CTi2 [Fd-3m, cubic] by DFT (r2SCAN) → wavelength of the reflectance dip 430 nm, reflectivity at the dip 31 %